DFT results

r2SCAN with semicore states run on low-density amorphous structure of InGaZnO4 at 5.53 grams per cubic centimetre, Zn atom (bonded to 5 O at 1.91 to 2.43 Å), defect-free quenched configuration #7 (remark: such values missed their lab check; a learned potential made the glass; the sign means little, as η is near 1) finished: quadrupole coupling C_Q of ⁶⁷Zn = -28.6 MHz
transition-state theory on HSE06-D3(BJ)//r2SCAN+rVV10 run on α-cristobalite SiO2(101) surface with 4.9 single silanols/nm², etch step (*O)2(*S)SiF + HF(g) + H2O(g) → (*O)2SiF2 + *SH + H2O(g) (HF breaking the Si-S back bond, with H2O as the proton's relay; S in place of one of the site's O neighbours), 1.63 nm² supercell (remark: r2SCAN+rVV10 missed its lab check on barriers; the products lie above the transition state) finished: log10 of the rate constant of crossing the barrier in s⁻¹ (from the adsorbed state, 25 °C) = -4.9, log10 of the rate constant of crossing the barrier in s⁻¹ (from the adsorbed state, 250 °C) = 2.3, log10 of the rate constant of crossing the barrier in s⁻¹ (from the adsorbed state, 600 °C) = 6.2
HSE06 ΔSCF on r2SCAN geometries run on amorphous In-Ga-Zn oxide (In:Ga:Zn = 1:2:1), metal with a share of the trapped electrons at interstitial H (charge -1; with two electrons trapped on metals) (remark: not checked against measurements; a learned potential made the glass; some sites may ionize in a larger cell; most sites include a lasting rearrangement of the glass; most sites are probably less stable than at charge +1) finished: scatter (1σ) of the core-level Ga 2p binding-energy shift (over 8 sites where that is Ga) = 0.40 eV, scatter (1σ) of the core-level In 3d binding-energy shift (over 14 sites where that is In) = 0.35 eV
PBEsol run on 4H-SiC (P63mc), As on Si's site next to a vacancy of Si, in the lowest form on its migration path (remark: a rival form or path lies close; not checked against measurements) finished: lowest principal value of the elastic dipole (positive if it expands the crystal) (charge +1, Fermi level at the valence band top) = -26.5 eV, middle principal value of the elastic dipole (positive if it expands the crystal) (charge +1, Fermi level at the valence band top) = -2.4 eV, highest principal value of the elastic dipole (positive if it expands the crystal) (charge +1, Fermi level at the valence band top) = 1.2 eV
r2SCAN+rVV10 run on fluorinated α-Al2O3(0001), with 15.3 bridging F per nm², etch step *AlF3 + *O + HF(g) + HF(g) → *AlF3-F + *O-H + HF(g) (HF splitting its H-F bond over AlF3 and O, with a second HF as the proton's relay), surface unit cell of 1.37 nm² finished: zero-point correction to the activation barrier (from the adsorbed state) = -0.08 eV, zero-point correction to the transition-state energy (relative to the separated reactants) = 0.06 eV, zero-point correction to the co-adsorption energy of both molecules before reaction = 0.14 eV
a collision-limit estimate on CCSD(T)//PBE0-D3(BJ) with Lindemann falloff run on the gas-phase reaction Ru(EtCp)2 → Ru(cyclo[C(CH2)CHCHCHCH])(EtCp) + CH3 (remark: not checked against measurements) finished: log10 of an upper bound on the rate constant in s⁻¹ (300 °C, in 100 Pa of N2) = -11.2
harmonic transition-state theory on RPBE//rev-vdW-DF2 run on Zn(C2H5)Cl* dissociation to Zn(C2H5)* + Cl* at the (111) surface of rhodium (remark: no saddle, as the path falls straight to the products; a reactant or product has no intact minimum) finished: log10 of the backward rate constant in s⁻¹ (300 °C, per site at unit coverages) = 9.0
optB88-vdW//rev-vdW-DF2 run on reaction Al(dmap)I2* → AlI2* + dmap* on Al-terminated θ-CuAl2(001), dmap: 1-dimethylamino-2-propoxide (remark: this method puts whole depositions too far uphill) finished: reaction energy (each species adsorbed separately) = 0.12 eV
PBE0-D3(BJ)/SMD//B3LYP-D4 run on aqueous cleavage of the Si-O bond of Si(CH=CH2)(OH)2-OSiH3 (a cluster model of a low-k film or a silane's monolayer) by HF, with 3 extra explicit water molecules and 1 M etchant, via an associative route (remark: this method missed its lab check) finished: Gibbs energy barrier at 25 °C (largest rise from the reactants or any minimum reached first) = 53.3 kJ/mol, log10 of the Eyring rate per bond in s⁻¹ (25 °C, 1 mol/L of etchant) = 3.5
PBEsol run on perovskite SrTiO3 with 2 Nd for Sr and 1 Sr vacancy in 4 formula units, lowest arrangement found, stress-free, space group Cm, pseudocubic axes a ≤ b ≤ c, single domain at 0 K and fixed strain (remark: the same calculation in r2SCAN+rVV10 missed its lab check; the cell is polar, so this may be a frozen ferroelectric's response; omits the quantum motion that keeps real SrTiO3 non-polar) finished: permittivity between fields of ±1 MV/cm (along a) = 168, polarization induced by 1 MV/cm (along a) = 14.79 μC/cm², energy density stored at 1 MV/cm (along a) = 5.28 J/cm³
harmonic transition-state theory on optB88-vdW//rev-vdW-DF2 run on the reaction SiClI* → SiCl* + I* on Si-terminated TaSi2(10-12) (remark: the same calculation in rev-vdW-DF2 missed its lab check on barriers; the surface itself rearranges) finished: log10 of the backward rate constant in s⁻¹ (300 °C, per site at unit coverages) = 4.9
r2SCAN-D4//ωB97X-D3(BJ) run on the gas-phase dissociative ionization e⁻ + TiCp(OH)3 → TiCp(OH)2 + OH⁺ + 2 e⁻ (remark: not checked against measurements) finished: thermochemical threshold energy at 0 K = 17.16 eV
r2SCAN on HSE06 geometries run on monoclinic HfO2 (P21/c), In on Hf's site next to a vacancy of O, charge +2, spin 1/2, on the O site with 3 Hf at a mean 2.08 Å, about C1 symmetry, nucleus: O with 3 Hf at 2.04 to 2.20 Å, 2.5 Å from the atom with the most spin finished: quadrupole coupling eQVzz/h of ¹⁷O = -2.81 MHz, net spin on the atom (in its Voronoi cell) = 0.158 electrons
r2SCAN+rVV10 run on bare RuAl(110), surface Ru atom (bonded to 6 Al and 4 Ru, and to O of the adsorbate; level with the adsorbate-free surface's top heavy atom) beside intact adsorbed MoOCl4, coverage 1.00 per nm² (remark: at best metastable, as a reacted form is lower) finished: shortest bond length Ru-Al = 2.50 Å, longest bond length Ru-Al = 2.64 Å, shortest bond length Ru-Ru = 2.91 Å, longest bond length Ru-Ru = 3.04 Å, bond length Ru-O (to the adsorbate) = 2.41 Å
r2SCAN+rVV10//rev-vdW-DF2 run on H-elimination step cyclo[C(CHCH)CCCHCHCH]* → cyclo[C(CHC)CCCHCHCH]* + H* on an Mo(321) slab (remark: not checked against measurements) finished: reaction energy (each species adsorbed separately) = -0.57 eV
ωB97M-V//ωB97X-D3(BJ) run on gas-phase ligand exchange Rh(acac)(cod) + Zn(C2H5)2 → Rh(C2H5)(cod) + Zn(C2H5)(acac), acac: acetylacetonate, cod: 1,5-cyclooctadiene (remark: not checked against measurements; the saddle lies below the separated products; part of the path wasn't followed, so the barrier may be higher) finished: transition-state enthalpy at 298 K (relative to the separated reactants, singlet path) = 11.7 kJ/mol